First-principles data

At the PBEsol level, tetragonal YScInAl (space group P4mm, no. 99) shows a cell volume per atom of 22 Å³/atom.
According to r2SCAN+rVV10, orthorhombic ZnSn3O4 (space group Pmm2, no. 25) has an a-axis length of 3.774 angstrom, a b of 7.612 angstrom, a length of lattice vector c of 4.711 angstrom, a density ρ of 5.956 g/cm3 and an average distance from each atom to its closest neighbor of 2.097 angstrom.
At the AM05 level, orthorhombic Zr3TiN4O2 (space group Amm2, no. 38) (remark: doubtful) shows a hole effective mass (harmonic mean over directions) of 0.572 m₀.
According to PBEsol+D3, tetragonal SrCaCl4 (space group P4/mmm, no. 123) (remark: doubtful: it includes the strain energy of another functional's geometry) has an alloy formation enthalpy from the Fm-3m parent compounds SrCl2 and CaCl2 of 6.934 meV atom⁻¹.
According to r2SCAN, MoRh (space group P2/m) has an electronic DOS in a window of about ±0.2 eV centered on the Fermi energy of 0.720 states/eV per atom.
At the PBEsol level, GaAl2N3 (space group Immm) (-1.6% uniaxial strain along [010]) (remark: without LO-TO splitting) shows a highest optical phonon frequency at Γ of 663 cm-1.
According to rVV10, monoclinic Ti3TeS5 (space group Cm, no. 8) (remark: doubtful: the cell and its end members may not have kept one structure) has an alloy formation enthalpy from the R3m parent compounds TiTe2 and TiS2 of -9.738 meV atom⁻¹.
According to HSE06, Y3ZnIn2 (space group P4/mmm) has an electronic DOS in a window of about ±0.4 eV centered on the Fermi energy of 0.444 states/eV per atom and a Γ-point frequency of the computational cell's topmost phonon branch of 191.4 cm-1.